Calculated properties

- PbSnSe2 [Cmmm], (001) surface, 15.1 Å film: DFT-HSE06 computed band gap 0.7 eV
- 9R-BaRuO₃, barium-site yttrium (site 2 of 2), 1-in-6 replacement: DFT (LDA) (remark: doubtful: it includes the strain energy of another functional's geometry) substitution energy -0.1 eV
- C2 Ge1 Hf4 Si1 [P-6m2]: DFT-r2SCAN unit-cell edge length a 3.280 Å, cell parameter along the c axis 13.43 Å, calculated density 11.13 g/cc, ⟨d_NN⟩ 2.410 Å, minimum nearest-neighbour distance 2.267 Å
- Mn2 Ni1 O8, atomically thin sheet: PBEsol+U ionization energy 8.0 eV
- NaLiPbGeCl6 [R3]: DFT-r2SCAN effective mass of electrons 1.11 m₀
- Co1 Ru1 Y2 (110) surface [Fm-3m], film thickness 7.1 Å: PBEsol+SOC E_vac − E_F 3.8 eV
- Sb3 Se4 [R-3m]: LDA (VWN) DOS within ~0.4 eV of E_F 0.375 states/eV per atom
- Al2 La5 Sn1 [I4/mcm]: r2SCAN+SOC DOS within ~0.4 eV of E_F 1.001 states/eV per atom
- MgAuIn [F-43m], (110) surface, 11.4 Å film: DFT-HSE06 (remark: doubtful) DOS within ~0.2 eV of E_F 0.387 states/eV per atom
- As1 Sc5 Se5 [C2/m]: HSE12s computed band gap 0.0 eV
- Cl6 K2 S1 [Fm-3m]: PBEsol+D3(BJ) V/N 23 Å³ per atom
- Al1 Pd4 Ti3 [Pmma], neutral aluminum vacancy, calculated in a cell of 32 atoms: DFT-r2SCAN DOS within ~0.4 eV of E_F 0.789 states/eV per atom, spin polarization ratio near the Fermi energy 22.68 %, cell spin magnetic moment 8.976 μ_B, max. atomic spin moment m_s 0.764 μ_B